Q: What does PBEsol give for defect stannite zinc gallium sulfide?
A: The volume per atom is 20.5 Å³ per atom.